First-principles data

[MACE-MPA-0 (machine-learned potential)] BaCa2Mg9 [R-3m]: formation energy from the elements = -0.08 eV atom⁻¹
[PBEsol] Sc2SiTe [R-3m]: formation energy from the elements = -0.98 eV atom⁻¹
[GAM] MgO16W4Zn3 [C2] (remark: doubtful: it includes the strain energy of another functional's geometry): formation energy from the elements = -1.70 eV atom⁻¹
[MACE-MPA-0 (machine-learned potential)] AuCo4Cu3Ni2Pt6 [P1]: formation energy from the elements = -0.06 eV atom⁻¹
[r2SCAN+D3(BJ)] Hf3O8Ti [Immm]: formation energy from the elements = -3.66 eV atom⁻¹
[HSE06] I4In2Sr [C2/m]: formation energy from the elements = -1.17 eV atom⁻¹
[AM05] Rb3S2Se2Ta [Fmm2]: formation energy from the elements = -1.13 eV atom⁻¹
[HSE06] La2PSr [R3m] (remark: doubtful: it includes the strain energy of another functional's geometry): formation energy from the elements = -0.85 eV atom⁻¹